First-principles data

SiMe2(NMe2)2 adsorbed on amorphous SiO2 with 4.1 OH per nm², coverage 0.69 per nm², intact | r2SCAN+rVV10 (remark: this method missed its lab check; one small patch, and a learned potential made the glass; the surface is metastable, as it has a lower form) | E_ads (negative for stable adsorption) -1.30 eV